{"formula": "substitutional Zr on the Mo site at the Mo(110)/4H-SiC(0001) interface", "case": "1.22×10¹⁴/cm²", "xc": "r²SCAN", "remark": "the contact is strongly strained; an idealized interface; this method failed its lab check on Si and Ge", "energy relative to the main interface site (in place of Mo, in the first atomic layer of Mo) [eV]": 0.00, "energy relative to the main interface site (in place of Mo, in the interior of Mo) [eV]": 1.08}
{"formula": "rhombohedral PtTe(0001) with a fcc Al(100) overlayer", "xc": "r2SCAN+rVV10", "work of separation [J/m²]": 0.81, "shortest distance across [Å]": 2.76, "contact potential [eV]": -0.36}
{"formula": "SnSe(010) (Cmcm) with a cubic BP(110) overlayer", "xc": "r2SCAN+rVV10", "work of separation [J/m²]": 0.68, "shortest distance across [Å]": 2.06, "interface dipole [eV]": 1.25}
{"formula": "InAlP (In fraction 0.375)–AlAsP (P fraction 0.375) heterointerface (substrate: GaAs(001))", "xc": "HSE06+SOC", "electron barrier from the first layer into the second [eV]": -0.081, "hole barrier from the first layer into the second [eV]": -0.126, "calculated first layer's gap [eV]": 2.141, "calculated second layer's gap [eV]": 1.935}
{"formula": "IrGe in contact with InAs(100)", "xc": "r2SCAN with HSE06 band edges", "remark": "this method failed a lab check: a barrier's change between two contacts on one III–V crystal; this method failed a lab check: a barrier's change between two nitrides or other such compounds on Si or Ge", "electron barrier [eV]": -0.30, "hole barrier [eV]": 0.54}
{"formula": "interface between W(110) and In2O3(01−12) (corundum type)", "xc": "r2SCAN+rVV10", "remark": "the interface didn't stay intact", "spacing [Å]": 1.21}
{"formula": "ferroelectric orthorhombic ZrO2(100) with a fcc Ni(100) overlayer", "xc": "r2SCAN+rVV10", "remark": "this method failed a lab check: work of separation", "work of separation [J/m²]": 2.03}
{"formula": "bilayer with Bi2Te3 on top of phosphorene", "xc": "r2SCAN+rVV10", "binding energy [meV/Å²]": 16.66, "spacing [Å]": 3.479, "interface dipole [eV]": -0.046}
{"formula": "SiO2(001) (P41212) with a rock-salt NdTe(100) overlayer", "xc": "r2SCAN+rVV10 with HSE06 band edges", "remark": "this method failed a lab check: a barrier's change between two metals on one substrate; 4f levels left out", "electron barrier [eV]": 1.61, "hole barrier [eV]": 5.95}
{"formula": "cubic SrCl2(110) with a tetragonal TeO2(110) overlayer", "xc": "r2SCAN+rVV10", "work of separation [J/m²]": 0.41, "shortest distance across [Å]": 2.36}
{"formula": "GeSn (Sn fraction 0.03125)–AlAsSb (Sb fraction 0.1875) heterointerface (substrate: GaAs(110))", "xc": "HSE06+SOC", "remark": "this method failed a lab check: barrier for electrons", "electron barrier from the first layer into the second [eV]": -0.076}
{"formula": "orthorhombic SrRuO3(010) with a rock-salt HoS(100) overlayer", "xc": "r2SCAN+rVV10", "work of separation [J/m²]": 4.87, "shortest distance across [Å]": 2.12, "contact potential [eV]": -2.42}
{"formula": "VCoSi in contact with 3C-SiC(100)", "xc": "r2SCAN with HSE06 band edges", "remark": "this method failed its lab check", "electron barrier [eV]": 0.44, "hole barrier [eV]": 1.78}
{"formula": "bcc Nb(110) with a tetragonal Zr2Ni(211) overlayer", "xc": "r2SCAN+rVV10", "work of separation [J/m²]": 3.99, "shortest distance across [Å]": 2.48, "contact potential [eV]": -0.79}
{"formula": "Ca0.6Si0.4O1.4/Si heterojunction", "xc": "r²SCAN", "remark": "a learned potential made the glass; this method failed its lab check", "insulator density [g/cm³]": 2.735, "insulator's optical permittivity": 2.666}
{"formula": "Zn0.7Zr0.3O1.3/GaN heterojunction", "xc": "r2SCAN with hybrid band edges", "remark": "a learned potential made the glass; this method failed a lab check: barrier for electrons", "electron barrier [eV]": 0.381}
{"formula": "fcc Al(111) with an orthorhombic Si2CN4(100) overlayer", "xc": "r2SCAN+rVV10", "remark": "an idealized interface; this method failed its lab check", "inverse interface capacitance with frozen ions [m²/F]": -2.2, "added equivalent oxide thickness with frozen ions [Å]": -0.8}
{"formula": "rhombohedral Bi(0001) with an orthorhombic HfTe5(010) overlayer", "xc": "r2SCAN+rVV10", "work of separation [J/m²]": 0.26, "shortest distance across [Å]": 3.60, "contact potential [eV]": 0.28}
{"formula": "tetragonal AgIn5Se8(001) with an orthorhombic V3B4(001) overlayer", "xc": "r2SCAN+rVV10", "shortest distance across [Å]": 2.33, "interface dipole [eV]": -1.12}
{"formula": "tetragonal Ca2ZnN2(001) with a MAX-phase Ti2AlN(0001) overlayer", "xc": "r2SCAN+rVV10", "remark": "this method failed a lab check: work of separation", "work of separation [J/m²]": 3.08}
{"formula": "RuAl on SiGe(110)", "xc": "r²SCAN", "interface energy [J/m²]": 0.37}
{"formula": "monoclinic Te2O5(100) with a hexagonal Sc5Ge3(0001) overlayer", "xc": "r2SCAN+rVV10", "remark": "this method failed a lab check: work of separation", "work of separation [J/m²]": 5.60}
{"formula": "CaGe in contact with GaN(0001)", "xc": "r²SCAN", "interface energy [J/m²]": 1.08}
{"formula": "Y3Ge5 in contact with 6H-SiC(0001)", "xc": "r²SCAN", "interface energy [J/m²]": 1.50}